Calculated properties

intermetallic TiPdZn [P63/mmc] by r2SCAN => volume-normalized absorption cross section of a small nanosphere in water (400–700 nm) 17 μm²/μm³, volume-normalized absorption cross section of a small nanosphere in water (700–1350 nm) 4.2 μm²/μm³
RhPd2In3 [P4/mmm] by r2SCAN => volume-normalized absorption cross section of a small nanosphere in water (400–700 nm) 26 μm²/μm³, volume-normalized absorption cross section of a small nanosphere in water (700–1350 nm) 6.4 μm²/μm³
intermetallic Mg5PdZn2 [I4/mcm] by r2SCAN => volume-normalized absorption cross section of a small nanosphere in water (400–700 nm) 10 μm²/μm³, volume-normalized absorption cross section of a small nanosphere in water (700–1350 nm) 1.7 μm²/μm³
intermetallic Y6Cu2Ag [Immm] by r2SCAN => volume-normalized absorption cross section of a small nanosphere in water (400–700 nm) 24 μm²/μm³, volume-normalized absorption cross section of a small nanosphere in water (700–1350 nm) 5.4 μm²/μm³
intermetallic LaTaIr2Al [I-4m2] by r2SCAN => volume-normalized absorption cross section of a small nanosphere in water (400–700 nm) 14 μm²/μm³, volume-normalized absorption cross section of a small nanosphere in water (700–1350 nm) 6.1 μm²/μm³
intermetallic Fe5Ga [Cmmm] by r2SCAN => volume-normalized absorption cross section of a small nanosphere in water (400–700 nm) 17 μm²/μm³, volume-normalized absorption cross section of a small nanosphere in water (700–1350 nm) 5.4 μm²/μm³
Zr2CTe [R3m] by r2SCAN => volume-normalized absorption cross section of a small nanosphere in water (400–700 nm) 13 μm²/μm³, volume-normalized absorption cross section of a small nanosphere in water (700–1350 nm) 5.7 μm²/μm³
intermetallic Ba8Au2In3 [Cmmm] by r2SCAN => volume-normalized absorption cross section of a small nanosphere in water (400–700 nm) 33 μm²/μm³, volume-normalized absorption cross section of a small nanosphere in water (700–1350 nm) 8.5 μm²/μm³